Simulation summary

AM05 gives hexagonal SnTa₄C₂Se (P-6m2) (uniaxial strain ε = +3% along [1-100]) an electronic density of states near the Fermi level (within about 0.2 eV) of 0.360 states/eV per atom.
r²SCAN predicts that Ti5Ir (P4/mmm) has an electronic density of states near the Fermi level (within about 0.2 eV) of 1.126 states/eV per atom.
GGA-PBEsol gives orthorhombic IrFeLaAsP (C222) an electronic density of states near the Fermi level (within about 0.2 eV) of 0.551 states/eV per atom.
r²SCAN predicts that trigonal SnSi₃CGe₃ (P3m1) has an electronic density of states near the Fermi level (within about 0.2 eV) of 0.035 states/eV per atom.
WC gives ReIr3 (P63/mmc) (remark: doubtful) an electronic density of states near the Fermi level (within about 0.2 eV) of 0.780 states/eV per atom.
MS-B86bl gives tetragonal Ru₄Co₅ (I4/mmm) (keeping the Co₅Pt₄ lattice) an electronic density of states near the Fermi level (within about 0.2 eV) of 1.020 states/eV per atom, a spin polarisation in the vicinity of the Fermi level of 3.97 % and a maximum local spin moment of 1.907 μ_B.
LDA predicts that trigonal Re₂WS₂Se₄ (P3m1) has an electronic density of states near the Fermi level (within about 0.2 eV) of 0.627 states/eV per atom.
r2SCAN+SOC gives orthorhombic Al₆Ag₂NiMo (Amm2) an electronic density of states near the Fermi level (within about 0.2 eV) of 0.288 states/eV per atom.
r2SCAN+rVV10 gives tetragonal AgMn₂Hf₃ (P4/mmm) (P = 10 GPa) an electronic density of states near the Fermi level (within about 0.2 eV) of 0.583 states/eV per atom.
GGA-PBEsol gives orthorhombic CuTbC₂ (Amm2) an electronic density of states near the Fermi level (within about 0.2 eV) of 1.841 states/eV per atom, a Fermi velocity averaged over the Fermi surface of 0.838 10⁵ m/s, a spin polarisation in the vicinity of the Fermi level of -88.11 % and a maximum local spin moment of 5.819 μ_B.
vdW-DF3-opt2 predicts that tetragonal Cu₂AgI₄ (P-42m) ((110) plane strained biaxially by +1%) has an electronic density of states near the Fermi level (within about 0.2 eV) of 0.783 states/eV per atom.
GGA-PBEsol predicts that Cr2Co3Sn2 (R3m) (+2% biaxial strain in the (0001) plane, other dimensions held) has an electronic density of states near the Fermi level (within about 0.2 eV) of 1.115 states/eV per atom, a spin polarisation in the vicinity of the Fermi level of 86.63 %, a maximum local spin moment of 2.572 μ_B, an E_strain of 13.09 meV/atom and a mean in-plane stress (negative in compression) of 7.189 GPa.
vdW-DF3-opt2 gives cubic oxygen difluoride (Fm-3m) an electronic density of states near the Fermi level (within about 0.2 eV) of 2.000 states/eV per atom, a Fermi velocity averaged over the Fermi surface of 1.270 10⁵ m/s and an energy relative to the Pnma phase of 1183 meV/atom.
LAK gives rhombohedral Ag₂CaLi₂As₂ (R-3m) an electronic density of states near the Fermi level (within about 0.2 eV) of 0.049 states/eV per atom.
HSE predicts that hexagonal Al₃Ga₂PdMg₃ (P-62m) (remark: doubtful) has an electronic density of states near the Fermi level (within about 0.2 eV) of 0.298 states/eV per atom.
optPBE-vdW gives 211 MAX phase AlTi₂C ((10-10) plane strained biaxially by +4.5%) an electronic density of states near the Fermi level (within about 0.2 eV) of 0.390 states/eV per atom, an E_strain of 50.22 meV/atom and a mean in-plane stress (negative in compression) of 11.62 GPa.
revTPSS gives rhombohedral La₄PTe₃ (R-3m) an electronic density of states near the Fermi level (within about 0.2 eV) of 0.512 states/eV per atom.
r²SCAN gives TaMoAuAl5 (Pmm2) an electronic density of states near the Fermi level (within about 0.2 eV) of 0.283 states/eV per atom.
HSE predicts that tetragonal Ta₂HfGe₂ (P4/mbm) (uniaxial strain ε = -2% along [110]) has an electronic density of states near the Fermi level (within about 0.2 eV) of 0.175 states/eV per atom.
optB88-vdW gives CrCo4Ga3 (P4/mmm) an electronic density of states near the Fermi level (within about 0.2 eV) of 0.666 states/eV per atom, a spin polarisation in the vicinity of the Fermi level of 61.05 % and a maximum local spin moment of 1.531 μ_B.
HSE gives FeSi (Pm-3m) (-1% uniaxial strain along [001]) an electronic density of states near the Fermi level (within about 0.2 eV) of 0.047 states/eV per atom, an E_strain of 1.678 meV/atom and a uniaxial stress (tension positive) of -5.457 GPa.
r²SCAN gives orthorhombic Al₂IrMn₂B₂ (Cmmm) an electronic density of states near the Fermi level (within about 0.2 eV) of 0.499 states/eV per atom, a spin polarisation in the vicinity of the Fermi level of 2.76 % and a maximum local spin moment of 1.820 μ_B.
r2SCAN+rVV10 gives tetragonal ZnTiMg (P4/nmm) (keeping the MgHfZn lattice) an electronic density of states near the Fermi level (within about 0.2 eV) of 0.660 states/eV per atom.
SG4 gives monoclinic Ag₅Sc (C2/m) ((010) plane strained biaxially by -1%) an electronic density of states near the Fermi level (within about 0.2 eV) of 0.473 states/eV per atom.
r²SCAN gives monoclinic V₂La₂C₃ (C2/m) (keeping the La₂Cr₂C₃ lattice) an electronic density of states near the Fermi level (within about 0.2 eV) of 0.514 states/eV per atom.
HSE predicts that cubic ZnCo₂Fe (Fm-3m) has an electronic density of states near the Fermi level (within about 0.2 eV) of 0.487 states/eV per atom, a spin polarisation in the vicinity of the Fermi level of -51.92 %, a Voigt–Reuss–Hill shear modulus of 69.92 GPa, a Young's modulus (Voigt–Reuss–Hill average) of 176.0 GPa, a C11 of 178.8 GPa and a C12 of 92.96 GPa.
PBEsol+SOC gives tetragonal NiAl₂Mn₂Co₃ (P-4m2) an electronic density of states near the Fermi level (within about 0.2 eV) of 0.452 states/eV per atom, a maximum local spin moment of 2.851 μ_B and a max. abs. orbital moment on a single atom of 0.032 μ_B.
r²SCAN predicts that tetragonal PbPt₅P (P4/mmm) ((110) plane strained biaxially by +1.2%) has an electronic density of states near the Fermi level (within about 0.2 eV) of 0.334 states/eV per atom, an E_strain of 5.169 meV/atom and a mean in-plane stress (negative in compression) of 4.077 GPa.
LDA gives tetragonal Cd₂ZrSb (I-4m2) (keeping the ZrZn₂Sb lattice) an electronic density of states near the Fermi level (within about 0.2 eV) of 0.366 states/eV per atom and a Fermi velocity averaged over the Fermi surface of 5.200 10⁵ m/s.
HSE gives tetragonal AlNb₄Ti₅ (P4/mmm) (keeping the Ti₅W₄Al lattice) an electronic density of states near the Fermi level (within about 0.2 eV) of 1.227 states/eV per atom.
WC gives tetragonal Mn₂Ba₂O₅ (P4/mmm) (remark: not the ground state) an electronic density of states near the Fermi level (within about 0.2 eV) of 0.251 states/eV per atom, a spin polarisation in the vicinity of the Fermi level of 62.45 % and a maximum local spin moment of 3.384 μ_B.
GGA-PBEsol predicts that tetragonal europium diselenide (P4/nmm) has an electronic density of states near the Fermi level (within about 0.2 eV) of 1.704 states/eV per atom, a spin polarisation in the vicinity of the Fermi level of 89.82 % and a maximum local spin moment of 6.326 μ_B.